Calculated properties

At the DFT (r2SCAN) level, AlNTi$_{3}$ in P4/mbm shows a DOS near E$_{F}$ (about ±0.4 eV) of 0.790 states/eV per atom.

According to DFT (PBEsol), Co$_{3}$MoN$_{4}$ in Pmn2$_{1}$ has a DOS near E$_{F}$ (about ±0.4 eV) of 0.617 states/eV per atom.

According to TM, Pt$_{2}$Se$_{7}$TeZr$_{2}$ in P3m1 (+0.5% uniaxial strain along [1-100]) has a DOS near E$_{F}$ (about ±0.4 eV) of 0.231 states/eV per atom.

According to HISS, Ba$_{4}$NiPt in P2/m has a DOS near E$_{F}$ (about ±0.4 eV) of 0.538 states/eV per atom and a ΔE$_{mix}$ vs. R-3m Ba$_{2}$Pt and R-3m Ba$_{2}$Ni of 1.571 meV/atom.

At the hybrid DFT (HSE06) level, ZrNiB4 in Cmmm shows a DOS near E$_{F}$ (about ±0.4 eV) of 0.221 states/eV per atom.

According to DFT (LDA), Ge$_{3}$Pb$_{2}$Si in P3m1 has a DOS near E$_{F}$ (about ±0.4 eV) of 0.115 states/eV per atom.

According to hybrid DFT (HSE06), AsBi$_{3}$Y$_{4}$ in Cmmm has a DOS near E$_{F}$ (about ±0.4 eV) of 0.108 states/eV per atom and a highest phonon frequency at q = 0 for the cell used in the calculation of 191.2 cm-1.

At the DFT (PBEsol) level, NbCo2Si2 in I4/mmm shows a DOS near E$_{F}$ (about ±0.4 eV) of 0.594 states/eV per atom and a highest phonon frequency at q = 0 for the cell used in the calculation of 561.7 cm-1.

According to rev-vdW-DF2, InIrO$_{4}$ in I4$_{1}$md has a DOS near E$_{F}$ (about ±0.4 eV) of 0.579 states/eV per atom.

At the DFT (r2SCAN) level, AlLaZn in Imm2 shows a DOS near E$_{F}$ (about ±0.4 eV) of 0.518 states/eV per atom, a Drude ħω_p (rms average over x, y and z) of 1.978 eV and a ρ$_{0λ}$ averaged over transport directions of 48.25 10⁻¹⁶ Ω m².

At the r²SCAN+rVV10 level, Fe$_{2}$Hf$_{3}$Ni in P4/mmm shows a DOS near E$_{F}$ (about ±0.4 eV) of 0.685 states/eV per atom.

According to DFT (LDA), O$_{8}$P$_{2}$SrTa in C2/m (+1% biaxial strain in the (001) plane) has a DOS near E$_{F}$ (about ±0.4 eV) of 0.437 states/eV per atom.

At the hybrid DFT (HSE06) level, GeMoSi$_{3}$W in P4/mmm shows a DOS near E$_{F}$ (about ±0.4 eV) of 0.063 states/eV per atom.

According to hybrid DFT (HSE06), Ga$_{2}$Ge$_{3}$La$_{4}$Si$_{3}$ in C2 has a DOS near E$_{F}$ (about ±0.4 eV) of 0.323 states/eV per atom and a ΔE$_{mix}$ vs. Imm2 La$_{2}$GaSi$_{3}$ and Imm2 La$_{2}$GaGe$_{3}$ of 2.076 meV/atom.

According to r²SCAN+SOC, CuPt$_{3}$Sr$_{2}$ in R-3m has a DOS near E$_{F}$ (about ±0.4 eV) of 0.447 states/eV per atom.

According to r²SCAN+SOC, Pt4TiGa3Ge4 in P-43m has a DOS near E$_{F}$ (about ±0.4 eV) of 0.333 states/eV per atom.

According to SG4, Ge$_{7}$Pd$_{5}$ in I4mm has a DOS near E$_{F}$ (about ±0.4 eV) of 0.384 states/eV per atom.

At the hybrid DFT (HSE06) level, Ta2W2S7Se in P3m1 shows a DOS near E$_{F}$ (about ±0.4 eV) of 0.346 states/eV per atom.

At the DFT (PBEsol) level, Ga$_{2}$InPd$_{3}$Rh$_{3}$Zn$_{3}$ in Cmm2 (at 8 GPa) shows a DOS near E$_{F}$ (about ±0.4 eV) of 0.328 states/eV per atom.

According to DFT (r2SCAN), Pt$_{4}$S$_{3}$Se$_{5}$ in P3m1 (+1% biaxial strain in the (0001) plane) has a DOS near E$_{F}$ (about ±0.4 eV) of 0.186 states/eV per atom.

At the DFT (PBEsol) level, CoPt$_{4}$ in I4/mmm shows a DOS near E$_{F}$ (about ±0.4 eV) of 1.294 states/eV per atom, a spin polarization near the Fermi level of -13.95 % and a maximum spin magnetic moment on a single atom of 1.965 μB.

According to DFT (PBEsol), CHfMoN in P31m has a DOS near E$_{F}$ (about ±0.4 eV) of 0.437 states/eV per atom, a G$_{VRH}$ of 117.0 GPa, a Hill-averaged Young's modulus of 305.8 GPa, a c$_{11}$ of 387.9 GPa, a c$_{12}$ of 219.6 GPa and a c$_{13}$ of 155.7 GPa.

According to hybrid DFT (HSE06), HfZr2Co6Sn3 in Immm has a DOS near E$_{F}$ (about ±0.4 eV) of 0.328 states/eV per atom, a spin polarization near the Fermi level of -39.48 % and a maximum spin magnetic moment on a single atom of 1.509 μB.

At the HISS level, AsAu$_{2}$Ca$_{2}$P in Cm shows a DOS near E$_{F}$ (about ±0.4 eV) of 0.152 states/eV per atom and a ΔE$_{mix}$ vs. P-6m2 CaAuAs and P-6m2 CaAuP of -0.019 meV/atom.

According to vdW-DF3-opt2, Co$_{2}$Ga$_{3}$Ni in P4/mmm has a DOS near E$_{F}$ (about ±0.4 eV) of 0.531 states/eV per atom.

At the hybrid DFT (HSE06) level, La4Zr4Bi3Pb in I4mm shows a DOS near E$_{F}$ (about ±0.4 eV) of 0.761 states/eV per atom and a ΔE$_{mix}$ vs. P4/nmm LaZrBi and P4/nmm LaZrPb of -2.657 meV/atom.

At the hybrid DFT (HSE06) level, Al$_{5}$As$_{3}$In$_{2}$N$_{4}$ in Cm (on the lattice of In2Ga5N4As3) shows a DOS near E$_{F}$ (about ±0.4 eV) of 0.043 states/eV per atom.

According to DFT (r2SCAN), O$_{7}$Si$_{2}$TaZr in C2 (remark: doubtful: a missing or small moment may come from starting with too little spin, or none) has a DOS near E$_{F}$ (about ±0.4 eV) of 0.251 states/eV per atom.

At the rVV10 level, CuPSe in Pnma shows a DOS near E$_{F}$ (about ±0.4 eV) of 0.206 states/eV per atom.

According to AM05, VTaNbC3 in P4mm has a DOS near E$_{F}$ (about ±0.4 eV) of 0.453 states/eV per atom.

According to vdW-DF-C09, CdSr$_{4}$Zn in Cmmm has a DOS near E$_{F}$ (about ±0.4 eV) of 0.735 states/eV per atom.

At the AM05 level, GeHfMo in Pnma shows a DOS near E$_{F}$ (about ±0.4 eV) of 0.469 states/eV per atom.